Calculated properties

* AlAsCuI, atomically thin sheet, +4.8% in-plane biaxial strain: PBE+D3(BJ) average DOS within approximately ±0.2 eV of the Fermi level 0.531 states/eV per atom, avg. in-plane σ_2D (tension > 0) 0.903 N/m
* BaCaHf2O6 (space group P4/mmm), constrained to the BaPbHf2O6 lattice: PBEsol calculated minimum vertical band gap 3.842 eV
* LaNi3 (space group R-3m), +2% uniaxial strain along [1-100]: PBEsol calculated bandgap energy 0.00 eV
* Cd7MgSe8 (space group P3m1): LDA average electron effective mass 0.06 mₑ
* HfCr (space group P-6m2): PBEsol average DOS within approximately ±0.2 eV of the Fermi level 0.959 states/eV per atom, avg. Fermi velocity v_F 3.173 10⁵ m/s, spin polarization around the Fermi energy 21.70 %, max. atomic spin moment m_s 2.122 μB
* half-Heusler BiFeNb: r²SCAN+rVV10 directionally averaged hole effective mass (harmonic mean) 0.949 mₑ
* HfSe4Ti, atomically thin sheet, +4% uniaxial strain along the shortest lattice vector: PBE work function φ 5.31 eV
* B8CrFe (space group C2/m): r2SCAN (remark: doubtful: it includes the strain energy of another functional's geometry) heat of formation -0.16 eV atom⁻¹
* L10 FeNi: PBEsol average DOS within approximately ±0.2 eV of the Fermi level 0.630 states/eV per atom, avg. Fermi velocity v_F 4.480 10⁵ m/s, spin polarization around the Fermi energy -31.36 %, max. atomic spin moment m_s 2.564 μB, total-energy difference E − E_R-3m -95.91 meV/atom [measured: Fe0.5Ni0.5 (alloy, Fm-3m): ordered moment 2.54 μB (single crystal, for Fe, 300 K, disordered, neutron scattering)]
* AlGa3N4 (space group P3m1), -0.75% strain applied along the [11-20] axis: r2SCAN average electron effective mass 0.22 mₑ
* anti-CdI2-type CTa2: PW91 calculated bandgap energy 0.00 eV [measured: band gap 0 eV (a metal, no gap)]
* Fe2MnNi5Pd4 (space group Pmm2), (001) in-plane biaxial strain of +2%: PBE net magnetic moment μ 1.20 μB/atom
* Al3La2O9Y (space group Cmmm), (001) in-plane biaxial strain of -0.8%: PBE cell parameter a 5.313 Å, b-axis lattice constant 15.92 Å, c lattice constant 3.806 Å, calculated density 6.104 g/cm3, mean nearest-neighbour distance 2.028 Å, minimum distance from Al to its nearest neighbors 1.869 Å
* Ge4S5Se2Te (space group Cm): PBEsol heat of formation -0.19 eV atom⁻¹
* CoPd (space group R-3m): PBE net magnetic moment μ 1.08 μB/atom [measured: CoPd (phase not stated): saturation moment per atom 1.16 μB]
* NbSe2, atomically thin sheet, -1.2% in-plane biaxial strain: PBEsol (remark: without LO-TO splitting) ω_max(Γ) 298 cm^-1